DFT results

Formula; System; Theory; Remark; Result
gas-phase reaction HfCpCl3 + Si(OH)(NH2)3 → Hf(OSi(NH2)3)CpCl2 + HCl; "second reactant: a molecular model of a silanol on nitride; surface modeled: silicon nitride"; transition-state theory with Eckart tunneling on PW6B95-D3(BJ)//ωB97X-D3(BJ); "not checked against measurements; another of the model's groups binds in the highest saddle, which may lie too low; overstated, as the saddle lies below the reactants"; "log10(k_∞/cm³ molecule⁻¹ s⁻¹) at 100 °C -13.2; log10(k_∞/cm³ molecule⁻¹ s⁻¹) at 200 °C -14.2; log10(k_∞/cm³ molecule⁻¹ s⁻¹) at 300 °C -14.8; log10(k_∞/cm³ molecule⁻¹ s⁻¹) at 400 °C -15.3"
gas-phase ligand exchange between MoOCl4 and SiH2I2 to form MoOCl3I and SiH2ClI; -; ωB97X-D3(BJ); -; "entropy of activation at 298 K with respect to the free reactants (singlet channel, 1 bar standard state) -181.5 J/(mol K); ZPE(TS) − ΣZPE(isolated reactants) for the singlet path 2.9 kJ mol⁻¹"